amorphous HfO2 with 6.7 OH per 100 Å² of surface, inhibitor layer of CF3C2H4SH (bound by CF3C2H4SH + OH* → C3H4SF3* + H2O), 0.8 molecules per nm² in a 1.19 nm² surface cell by r2SCAN+rVV10 (remark: one patch of a glass that a learned potential made) → fraction of the surface covered by the molecules' van der Waals spheres 0.27, diameter of the widest opening 8.2 Å, mean height of the molecules' top atoms above the surface 1.9 Å
pristine TiN(100), reaction [C4H9S]* + InCp → C5H5* + [C4H9S]In (InCp = (cyclopentadienyl)indium) at a full inhibitor layer of butanethiol (bound by BuSH → C4H9S* + ½ H2; 5.6 per nm²), 1.78 nm² periodic slab, gas held at 10 Pa by transition-state theory on rev-vdW-DF2//r2SCAN+rVV10 (remark: not checked against measurements; from a constrained structure, not a true saddle; the reference layer relaxed to a lower form; with estimated vibrations) → Arrhenius activation energy of the reaction from the adsorbed state (250 °C) 3.71 eV, log10 of the rate constant of the reaction from the adsorbed state in s⁻¹ (250 °C) -23.2, log10 of the reaction probability per collision (250 °C) -38.1